Relaxed structures from a DFT study of W on Mo's site in free-standing monolayer MoS2 (2H) under 2% biaxial tension

They can include metastable forms and reference structures, such as a clean host or a free molecule. Learned potentials proposed many of the starting structures, and made any amorphous part.

A slab (Mo35S72W, charge +2, net moment 2 μB), relaxed in r2SCAN+rVV10:
108
Lattice="19.4144 0 0 -9.7072 16.8134 0 0 0 19" pbc="T T F"
S -0.003 1.86 7.965
S 3.24 1.873 7.962
S 6.476 1.867 7.965
S 9.706 1.866 7.965
S 12.941 1.871 7.964
S 16.177 1.869 7.963
S -1.619 4.672 7.963
S 1.621 4.667 7.964
S 4.852 4.669 7.965
S 8.09 4.672 7.965
S 11.328 4.669 7.965
S 14.558 4.67 7.965
S -3.233 7.471 7.965
S -0.002 7.469 7.966
S 3.235 7.475 7.964
S 6.474 7.471 7.965
S 9.706 7.47 7.964
S 12.943 7.475 7.965
S -4.855 10.273 7.966
S -1.619 10.277 7.966
S 1.62 10.274 7.965
S 4.852 10.273 7.963
S 8.089 10.276 7.965
S 11.329 10.272 7.964
S -6.473 13.08 7.965
S -3.234 13.076 7.965
S -0.002 13.075 7.965
S 3.236 13.08 7.966
S 6.476 13.076 7.964
S 9.705 13.069 7.962
S -8.09 15.88 7.963
S -4.857 15.878 7.966
S -1.618 15.881 7.966
S 1.621 15.878 7.965
S 4.852 15.878 7.962
S 8.094 15.886 7.964
Mo 3.237 0.01 9.5
Mo 6.47 0 9.501
Mo 9.708 -0.001 9.501
Mo 12.945 0.003 9.5
Mo 16.17 0.001 9.499
Mo -1.623 2.809 9.5
Mo 1.62 2.799 9.5
Mo 4.857 2.801 9.5
Mo 8.091 2.802 9.501
Mo 11.323 2.801 9.501
Mo 14.562 2.801 9.5
Mo 0.002 5.599 9.5
Mo 3.236 5.605 9.5
Mo 6.472 5.605 9.5
Mo 9.707 5.604 9.501
Mo 12.943 5.607 9.501
Mo 16.176 5.602 9.501
Mo -4.852 8.404 9.501
Mo -1.618 8.408 9.501
Mo 1.618 8.406 9.5
Mo 4.853 8.406 9.5
Mo 8.091 8.406 9.5
Mo 11.324 8.405 9.501
Mo -6.472 11.212 9.501
Mo -3.238 11.209 9.502
Mo 0 11.208 9.501
Mo 3.238 11.209 9.5
Mo 6.469 11.208 9.5
Mo 9.711 11.204 9.5
Mo -4.852 14.009 9.501
Mo -1.618 14.012 9.502
Mo 1.616 14.011 9.501
Mo 4.859 14.011 9.5
Mo 8.094 14.012 9.499
Mo 11.316 14.005 9.5
W -9.7 16.808 9.499
S -0.003 1.859 11.034
S 3.24 1.874 11.038
S 6.475 1.867 11.037
S 9.706 1.866 11.037
S 12.942 1.87 11.037
S 16.178 1.869 11.036
S -1.619 4.671 11.037
S 1.621 4.667 11.036
S 4.852 4.669 11.036
S 8.089 4.673 11.036
S 11.328 4.669 11.036
S 14.558 4.669 11.037
S -3.233 7.47 11.037
S -0.002 7.469 11.035
S 3.236 7.474 11.036
S 6.474 7.472 11.036
S 9.706 7.47 11.037
S 12.942 7.475 11.038
S -4.856 10.273 11.037
S -1.618 10.277 11.037
S 1.621 10.273 11.036
S 4.852 10.273 11.037
S 8.088 10.277 11.035
S 11.328 10.272 11.037
S -6.474 13.081 11.036
S -3.234 13.076 11.038
S -0.002 13.075 11.037
S 3.237 13.08 11.035
S 6.477 13.076 11.035
S 9.705 13.069 11.037
S -8.091 15.88 11.037
S -4.858 15.879 11.036
S -1.618 15.882 11.037
S 1.622 15.878 11.036
S 4.853 15.878 11.037
S 8.094 15.886 11.034

A slab (Mo35S72W, charge +1, net moment 1 μB), relaxed in r2SCAN+rVV10:
108
Lattice="19.4144 0 0 -9.7072 16.8134 0 0 0 19" pbc="T T F"
S 0 1.861 7.965
S 3.24 1.87 7.964
S 6.473 1.868 7.965
S 9.708 1.868 7.966
S 12.943 1.868 7.966
S 16.175 1.869 7.965
S -1.618 4.668 7.966
S 1.618 4.668 7.966
S 4.854 4.671 7.965
S 8.09 4.67 7.966
S 11.325 4.67 7.966
S 14.561 4.67 7.966
S -3.235 7.472 7.966
S 0 7.471 7.966
S 3.236 7.472 7.966
S 6.471 7.472 7.966
S 9.707 7.472 7.966
S 12.943 7.472 7.966
S -4.854 10.274 7.966
S -1.618 10.274 7.966
S 1.619 10.274 7.966
S 4.854 10.275 7.966
S 8.089 10.274 7.966
S 11.325 10.273 7.966
S -6.474 13.077 7.965
S -3.237 13.077 7.966
S 0 13.077 7.966
S 3.238 13.078 7.967
S 6.474 13.078 7.967
S 9.707 13.072 7.964
S -8.096 15.882 7.965
S -4.856 15.88 7.964
S -1.618 15.879 7.965
S 1.619 15.879 7.966
S 4.856 15.88 7.967
S 8.094 15.882 7.966
W -0.001 0 9.499
Mo 3.237 0.004 9.498
Mo 6.471 0 9.499
Mo 9.707 0 9.5
Mo 12.944 -0.001 9.501
Mo 16.178 0.004 9.501
Mo 1.623 2.8 9.499
Mo 4.856 2.803 9.499
Mo 8.09 2.802 9.5
Mo 11.325 2.802 9.5
Mo 14.56 2.803 9.5
Mo 17.792 2.8 9.5
Mo -3.235 5.603 9.5
Mo 0 5.601 9.5
Mo 3.235 5.603 9.5
Mo 6.472 5.604 9.5
Mo 9.707 5.604 9.5
Mo 12.943 5.604 9.5
Mo -4.854 8.406 9.5
Mo -1.618 8.405 9.5
Mo 1.618 8.406 9.5
Mo 4.854 8.406 9.5
Mo 8.089 8.406 9.501
Mo 11.325 8.406 9.5
Mo -6.472 11.209 9.5
Mo -3.236 11.208 9.5
Mo 0 11.208 9.5
Mo 3.236 11.209 9.501
Mo 6.472 11.209 9.501
Mo 9.707 11.207 9.5
Mo -4.856 14.012 9.499
Mo -1.618 14.011 9.499
Mo 1.618 14.011 9.5
Mo 4.856 14.013 9.501
Mo 8.094 14.007 9.501
Mo 11.321 14.007 9.499
S 0 1.861 11.033
S 3.24 1.87 11.034
S 6.473 1.868 11.034
S 9.708 1.868 11.034
S 12.942 1.868 11.035
S 16.176 1.87 11.036
S -1.618 4.667 11.034
S 1.618 4.667 11.034
S 4.854 4.67 11.034
S 8.09 4.67 11.034
S 11.325 4.67 11.035
S 14.561 4.671 11.035
S -3.236 7.472 11.034
S 0 7.471 11.034
S 3.235 7.471 11.034
S 6.471 7.472 11.035
S 9.707 7.472 11.035
S 12.943 7.472 11.035
S -4.854 10.275 11.034
S -1.618 10.274 11.034
S 1.618 10.274 11.034
S 4.854 10.275 11.035
S 8.089 10.274 11.035
S 11.326 10.273 11.034
S -6.474 13.078 11.033
S -3.237 13.077 11.033
S 0 13.077 11.034
S 3.237 13.078 11.034
S 6.474 13.078 11.035
S 9.708 13.072 11.036
S -8.095 15.882 11.033
S -4.857 15.881 11.033
S -1.619 15.879 11.034
S 1.618 15.879 11.034
S 4.856 15.88 11.035
S 8.096 15.882 11.034

A slab (Mo35S72W), relaxed in r2SCAN+rVV10:
108
Lattice="19.4144 0 0 -9.7072 16.8134 0 0 0 19" pbc="T T F"
S 0 1.861 7.964
S 3.24 1.87 7.961
S 6.473 1.868 7.962
S 9.708 1.868 7.963
S 12.943 1.867 7.964
S 16.175 1.869 7.964
S -1.618 4.667 7.964
S 1.618 4.668 7.963
S 4.854 4.671 7.962
S 8.09 4.67 7.963
S 11.326 4.67 7.963
S 14.561 4.67 7.964
S -3.235 7.471 7.963
S 0 7.471 7.963
S 3.236 7.472 7.963
S 6.472 7.473 7.963
S 9.707 7.472 7.963
S 12.943 7.472 7.963
S -4.854 10.275 7.963
S -1.618 10.274 7.963
S 1.619 10.275 7.963
S 4.854 10.275 7.964
S 8.089 10.274 7.964
S 11.326 10.274 7.963
S -6.474 13.077 7.963
S -3.237 13.077 7.963
S 0.001 13.077 7.963
S 3.238 13.078 7.965
S 6.474 13.078 7.965
S 9.707 13.073 7.963
S -8.097 15.882 7.964
S -4.856 15.88 7.962
S -1.618 15.879 7.963
S 1.619 15.879 7.964
S 4.856 15.88 7.966
S 8.094 15.882 7.966
W -0.001 0 9.5
Mo 3.237 0.005 9.498
Mo 6.471 0 9.498
Mo 9.707 0 9.499
Mo 12.944 -0.001 9.501
Mo 16.178 0.005 9.502
Mo 1.623 2.801 9.499
Mo 4.856 2.803 9.498
Mo 8.09 2.802 9.499
Mo 11.325 2.802 9.5
Mo 14.56 2.803 9.501
Mo 17.792 2.8 9.5
Mo -3.235 5.604 9.499
Mo 0 5.602 9.499
Mo 3.235 5.603 9.499
Mo 6.472 5.604 9.499
Mo 9.708 5.604 9.499
Mo 12.943 5.605 9.499
Mo -4.853 8.406 9.499
Mo -1.618 8.406 9.499
Mo 1.618 8.406 9.499
Mo 4.854 8.407 9.499
Mo 8.09 8.406 9.499
Mo 11.325 8.406 9.499
Mo -6.472 11.209 9.499
Mo -3.236 11.208 9.498
Mo 0 11.209 9.499
Mo 3.237 11.209 9.5
Mo 6.472 11.209 9.5
Mo 9.707 11.207 9.5
Mo -4.856 14.012 9.499
Mo -1.618 14.011 9.499
Mo 1.618 14.011 9.5
Mo 4.856 14.013 9.501
Mo 8.094 14.006 9.501
Mo 11.321 14.007 9.5
S 0.001 1.861 11.036
S 3.241 1.87 11.036
S 6.473 1.868 11.034
S 9.707 1.868 11.035
S 12.942 1.868 11.037
S 16.176 1.871 11.039
S -1.618 4.668 11.035
S 1.618 4.668 11.035
S 4.854 4.671 11.035
S 8.09 4.67 11.034
S 11.325 4.67 11.035
S 14.561 4.672 11.036
S -3.235 7.472 11.035
S 0 7.471 11.034
S 3.236 7.472 11.035
S 6.472 7.472 11.035
S 9.708 7.472 11.035
S 12.943 7.473 11.035
S -4.853 10.274 11.035
S -1.618 10.274 11.034
S 1.618 10.274 11.035
S 4.854 10.274 11.036
S 8.089 10.273 11.036
S 11.326 10.273 11.035
S -6.473 13.077 11.035
S -3.237 13.077 11.034
S 0 13.077 11.035
S 3.237 13.077 11.036
S 6.474 13.077 11.037
S 9.709 13.072 11.038
S -8.095 15.882 11.035
S -4.856 15.881 11.035
S -1.619 15.879 11.035
S 1.618 15.879 11.036
S 4.856 15.88 11.038
S 8.096 15.882 11.037

A slab (Mo35S72W), relaxed in HSE06:
108
Lattice="19.28 0 0 -9.64 16.697 0 0 0 19" pbc="T T F"
S 0 1.854 7.97
S 3.218 1.857 7.972
S 6.428 1.855 7.972
S 9.64 1.855 7.971
S 12.852 1.855 7.971
S 16.062 1.858 7.971
S -1.608 4.637 7.972
S 1.607 4.637 7.972
S 4.821 4.639 7.972
S 8.034 4.638 7.972
S 11.247 4.638 7.972
S 14.459 4.64 7.972
S -3.213 7.421 7.972
S 0 7.42 7.972
S 3.213 7.42 7.972
S 6.426 7.421 7.972
S 9.64 7.421 7.972
S 12.853 7.421 7.972
S -4.82 10.204 7.972
S -1.607 10.203 7.972
S 1.607 10.203 7.972
S 4.82 10.203 7.972
S 8.033 10.202 7.972
S 11.247 10.202 7.973
S -6.428 12.986 7.972
S -3.215 12.987 7.972
S 0 12.986 7.971
S 3.215 12.987 7.972
S 6.428 12.986 7.971
S 9.64 12.981 7.971
S -8.034 15.77 7.971
S -4.821 15.771 7.972
S -1.607 15.769 7.972
S 1.607 15.769 7.971
S 4.821 15.771 7.971
S 8.034 15.77 7.97
W 0 0 9.5
Mo 3.217 0.005 9.501
Mo 6.427 0 9.5
Mo 9.64 0 9.499
Mo 12.853 0 9.499
Mo 16.063 0.005 9.499
Mo 1.613 2.783 9.5
Mo 4.823 2.784 9.5
Mo 8.034 2.783 9.5
Mo 11.246 2.783 9.5
Mo 14.458 2.784 9.5
Mo 17.667 2.783 9.5
Mo -3.213 5.566 9.5
Mo 0 5.564 9.5
Mo 3.213 5.565 9.5
Mo 6.427 5.566 9.5
Mo 9.64 5.566 9.5
Mo 12.853 5.566 9.5
Mo -4.82 8.348 9.5
Mo -1.607 8.348 9.5
Mo 1.607 8.348 9.5
Mo 4.82 8.348 9.5
Mo 8.033 8.348 9.5
Mo 11.247 8.348 9.5
Mo -6.427 11.131 9.501
Mo -3.214 11.131 9.5
Mo 0 11.131 9.499
Mo 3.214 11.131 9.499
Mo 6.426 11.132 9.5
Mo 9.64 11.128 9.5
Mo -4.822 13.915 9.5
Mo -1.607 13.914 9.499
Mo 1.607 13.914 9.499
Mo 4.822 13.915 9.499
Mo 8.036 13.908 9.5
Mo 11.244 13.908 9.5
S 0 1.854 11.03
S 3.218 1.858 11.029
S 6.428 1.855 11.028
S 9.64 1.855 11.028
S 12.852 1.855 11.027
S 16.062 1.858 11.028
S -1.608 4.637 11.028
S 1.607 4.637 11.029
S 4.821 4.639 11.028
S 8.034 4.638 11.028
S 11.247 4.638 11.028
S 14.459 4.639 11.028
S -3.213 7.421 11.028
S 0 7.42 11.028
S 3.213 7.421 11.028
S 6.426 7.421 11.028
S 9.64 7.42 11.028
S 12.854 7.421 11.028
S -4.82 10.204 11.028
S -1.606 10.204 11.027
S 1.607 10.204 11.027
S 4.82 10.204 11.028
S 8.032 10.202 11.028
S 11.247 10.202 11.028
S -6.428 12.986 11.029
S -3.214 12.987 11.027
S 0 12.986 11.027
S 3.214 12.987 11.027
S 6.428 12.987 11.028
S 9.64 12.981 11.029
S -8.035 15.77 11.03
S -4.82 15.771 11.029
S -1.607 15.769 11.027
S 1.607 15.769 11.027
S 4.82 15.77 11.028
S 8.034 15.77 11.029

A slab (Mo35S72W, charge -1, net moment 1 μB), relaxed in r2SCAN+rVV10:
108
Lattice="19.4144 0 0 -9.7072 16.8134 0 0 0 19" pbc="T T F"
S 0.001 1.861 7.965
S 3.242 1.871 7.965
S 6.473 1.868 7.966
S 9.708 1.867 7.965
S 12.944 1.868 7.965
S 16.175 1.871 7.965
S -1.617 4.668 7.965
S 1.618 4.668 7.966
S 4.855 4.67 7.966
S 8.091 4.67 7.966
S 11.325 4.671 7.966
S 14.561 4.67 7.966
S -3.236 7.473 7.966
S 0.001 7.47 7.967
S 3.237 7.472 7.966
S 6.471 7.473 7.966
S 9.708 7.472 7.966
S 12.944 7.473 7.966
S -4.853 10.274 7.966
S -1.616 10.275 7.966
S 1.618 10.275 7.966
S 4.854 10.274 7.966
S 8.09 10.274 7.966
S 11.326 10.274 7.966
S -6.472 13.078 7.966
S -3.237 13.078 7.967
S 0.001 13.076 7.966
S 3.239 13.078 7.966
S 6.474 13.078 7.966
S 9.708 13.071 7.965
S -8.096 15.882 7.966
S -4.855 15.88 7.965
S -1.617 15.88 7.966
S 1.618 15.88 7.965
S 4.857 15.88 7.965
S 8.095 15.882 7.966
W 0 0 9.499
Mo 3.238 0.005 9.499
Mo 6.471 0 9.499
Mo 9.708 0 9.499
Mo 12.945 0 9.499
Mo 16.178 0.005 9.5
Mo 1.625 2.8 9.5
Mo 4.857 2.803 9.5
Mo 8.091 2.802 9.5
Mo 11.325 2.802 9.499
Mo 14.56 2.804 9.499
Mo 17.793 2.8 9.499
Mo -3.235 5.604 9.499
Mo 0.001 5.601 9.5
Mo 3.236 5.603 9.5
Mo 6.472 5.605 9.5
Mo 9.708 5.604 9.499
Mo 12.943 5.605 9.499
Mo -4.853 8.406 9.499
Mo -1.617 8.406 9.499
Mo 1.618 8.406 9.5
Mo 4.854 8.407 9.5
Mo 8.09 8.406 9.5
Mo 11.326 8.406 9.5
Mo -6.471 11.209 9.5
Mo -3.236 11.209 9.499
Mo 0.001 11.209 9.499
Mo 3.237 11.209 9.499
Mo 6.472 11.21 9.5
Mo 9.708 11.207 9.5
Mo -4.856 14.012 9.5
Mo -1.618 14.011 9.499
Mo 1.619 14.011 9.499
Mo 4.857 14.013 9.499
Mo 8.095 14.007 9.5
Mo 11.321 14.006 9.5
S 0.001 1.861 11.033
S 3.242 1.87 11.034
S 6.473 1.868 11.033
S 9.708 1.867 11.033
S 12.944 1.868 11.033
S 16.175 1.871 11.034
S -1.617 4.668 11.033
S 1.618 4.668 11.033
S 4.855 4.67 11.034
S 8.091 4.67 11.033
S 11.325 4.671 11.033
S 14.561 4.671 11.033
S -3.236 7.472 11.033
S 0 7.47 11.032
S 3.237 7.472 11.033
S 6.471 7.473 11.033
S 9.708 7.471 11.033
S 12.945 7.473 11.033
S -4.853 10.274 11.033
S -1.616 10.275 11.033
S 1.618 10.275 11.033
S 4.854 10.274 11.033
S 8.09 10.274 11.033
S 11.326 10.274 11.033
S -6.472 13.078 11.034
S -3.237 13.078 11.032
S 0.001 13.076 11.032
S 3.239 13.078 11.032
S 6.474 13.079 11.033
S 9.708 13.071 11.035
S -8.096 15.883 11.033
S -4.856 15.88 11.034
S -1.617 15.879 11.033
S 1.618 15.88 11.032
S 4.856 15.88 11.033
S 8.096 15.882 11.033

A slab (Mo35S72W, charge -2, net moment 2 μB), relaxed in r2SCAN+rVV10:
108
Lattice="19.4144 0 0 -9.7072 16.8134 0 0 0 19" pbc="T T F"
S 0 1.86 7.967
S 3.24 1.869 7.966
S 6.473 1.867 7.968
S 9.708 1.867 7.969
S 12.943 1.867 7.97
S 16.175 1.869 7.969
S -1.618 4.667 7.968
S 1.618 4.667 7.967
S 4.855 4.671 7.967
S 8.09 4.67 7.969
S 11.325 4.67 7.969
S 14.561 4.67 7.969
S -3.235 7.471 7.968
S 0 7.471 7.969
S 3.236 7.472 7.969
S 6.472 7.473 7.969
S 9.707 7.472 7.969
S 12.943 7.472 7.968
S -4.854 10.275 7.969
S -1.618 10.275 7.969
S 1.619 10.275 7.969
S 4.855 10.275 7.97
S 8.089 10.274 7.969
S 11.326 10.274 7.969
S -6.474 13.078 7.968
S -3.237 13.078 7.969
S 0.001 13.077 7.97
S 3.239 13.078 7.971
S 6.475 13.078 7.97
S 9.708 13.073 7.969
S -8.097 15.882 7.967
S -4.856 15.88 7.967
S -1.618 15.879 7.969
S 1.62 15.879 7.97
S 4.857 15.881 7.97
S 8.094 15.882 7.969
W 0 0 9.499
Mo 3.236 0.003 9.498
Mo 6.47 0 9.499
Mo 9.708 0 9.5
Mo 12.945 0 9.502
Mo 16.18 0.004 9.502
Mo 1.622 2.799 9.498
Mo 4.857 2.803 9.498
Mo 8.09 2.802 9.499
Mo 11.325 2.802 9.5
Mo 14.559 2.803 9.501
Mo 17.794 2.799 9.499
Mo -3.235 5.603 9.499
Mo 0 5.6 9.499
Mo 3.236 5.602 9.499
Mo 6.472 5.604 9.499
Mo 9.708 5.604 9.5
Mo 12.943 5.605 9.5
Mo -4.853 8.406 9.499
Mo -1.618 8.405 9.499
Mo 1.618 8.405 9.499
Mo 4.854 8.406 9.5
Mo 8.089 8.406 9.5
Mo 11.326 8.406 9.5
Mo -6.472 11.209 9.5
Mo -3.236 11.209 9.499
Mo 0 11.209 9.5
Mo 3.237 11.209 9.501
Mo 6.473 11.21 9.501
Mo 9.707 11.206 9.501
Mo -4.857 14.013 9.499
Mo -1.618 14.012 9.5
Mo 1.619 14.012 9.501
Mo 4.858 14.013 9.502
Mo 8.094 14.009 9.501
Mo 11.321 14.009 9.5
S 0.001 1.861 11.031
S 3.24 1.87 11.03
S 6.472 1.868 11.03
S 9.707 1.868 11.031
S 12.943 1.868 11.032
S 16.177 1.871 11.032
S -1.617 4.667 11.03
S 1.618 4.667 11.03
S 4.854 4.67 11.03
S 8.089 4.67 11.03
S 11.325 4.67 11.031
S 14.561 4.672 11.031
S -3.235 7.471 11.03
S 0 7.47 11.029
S 3.236 7.471 11.03
S 6.471 7.472 11.031
S 9.708 7.472 11.031
S 12.944 7.473 11.031
S -4.854 10.275 11.03
S -1.618 10.274 11.03
S 1.618 10.274 11.031
S 4.854 10.275 11.031
S 8.089 10.273 11.032
S 11.326 10.273 11.031
S -6.474 13.078 11.031
S -3.237 13.078 11.03
S 0 13.077 11.031
S 3.238 13.078 11.031
S 6.475 13.078 11.033
S 9.709 13.072 11.033
S -8.095 15.883 11.031
S -4.857 15.881 11.031
S -1.619 15.879 11.031
S 1.618 15.879 11.032
S 4.857 15.881 11.034
S 8.097 15.882 11.033

A slab (Mo35S72W), relaxed in rev-vdW-DF2:
108
Lattice="19.4005 0 0 -9.7003 16.8013 0 0 0 19" pbc="T T F"
S 0 1.863 7.951
S 3.237 1.869 7.95
S 6.468 1.867 7.951
S 9.701 1.866 7.951
S 12.933 1.866 7.953
S 16.163 1.868 7.953
S -1.617 4.665 7.952
S 1.617 4.666 7.951
S 4.851 4.669 7.951
S 8.084 4.667 7.951
S 11.317 4.667 7.952
S 14.55 4.667 7.952
S -3.233 7.467 7.951
S 0 7.466 7.952
S 3.233 7.467 7.952
S 6.467 7.468 7.951
S 9.7 7.467 7.951
S 12.934 7.467 7.951
S -4.85 10.268 7.951
S -1.617 10.267 7.951
S 1.617 10.268 7.952
S 4.85 10.268 7.952
S 8.083 10.267 7.952
S 11.317 10.266 7.952
S -6.469 13.067 7.951
S -3.235 13.068 7.952
S 0 13.068 7.952
S 3.235 13.069 7.953
S 6.468 13.068 7.954
S 9.7 13.063 7.952
S -8.088 15.869 7.951
S -4.852 15.869 7.95
S -1.617 15.868 7.951
S 1.617 15.868 7.953
S 4.851 15.869 7.954
S 8.085 15.869 7.954
W -0.001 0 9.5
Mo 3.236 0.005 9.498
Mo 6.466 0 9.498
Mo 9.7 0 9.499
Mo 12.934 0 9.501
Mo 16.164 0.004 9.502
Mo 1.622 2.8 9.499
Mo 4.853 2.802 9.498
Mo 8.084 2.8 9.499
Mo 11.317 2.8 9.5
Mo 14.548 2.802 9.501
Mo 17.779 2.799 9.5
Mo -3.233 5.6 9.499
Mo 0 5.599 9.499
Mo 3.233 5.6 9.499
Mo 6.467 5.601 9.498
Mo 9.7 5.601 9.499
Mo 12.933 5.601 9.499
Mo -4.85 8.401 9.499
Mo -1.617 8.4 9.499
Mo 1.616 8.4 9.499
Mo 4.85 8.401 9.499
Mo 8.083 8.4 9.499
Mo 11.317 8.4 9.499
Mo -6.467 11.201 9.499
Mo -3.234 11.201 9.498
Mo 0 11.201 9.499
Mo 3.234 11.201 9.5
Mo 6.466 11.201 9.5
Mo 9.7 11.199 9.5
Mo -4.853 14.002 9.499
Mo -1.617 14.001 9.499
Mo 1.617 14.001 9.5
Mo 4.852 14.003 9.501
Mo 8.087 13.996 9.501
Mo 11.314 13.996 9.499
S 0 1.864 11.048
S 3.238 1.869 11.047
S 6.468 1.867 11.046
S 9.7 1.867 11.047
S 12.932 1.867 11.048
S 16.163 1.87 11.05
S -1.617 4.666 11.047
S 1.617 4.666 11.047
S 4.851 4.668 11.046
S 8.084 4.667 11.046
S 11.317 4.668 11.046
S 14.55 4.669 11.047
S -3.233 7.467 11.046
S 0 7.466 11.046
S 3.233 7.467 11.046
S 6.467 7.467 11.046
S 9.7 7.467 11.046
S 12.934 7.468 11.046
S -4.85 10.267 11.046
S -1.617 10.267 11.046
S 1.616 10.267 11.046
S 4.85 10.267 11.047
S 8.083 10.266 11.047
S 11.318 10.266 11.046
S -6.468 13.067 11.047
S -3.235 13.068 11.045
S 0 13.068 11.046
S 3.234 13.068 11.047
S 6.469 13.067 11.049
S 9.701 13.062 11.049
S -8.086 15.87 11.047
S -4.852 15.87 11.046
S -1.618 15.868 11.046
S 1.616 15.868 11.047
S 4.851 15.869 11.05
S 8.087 15.869 11.05
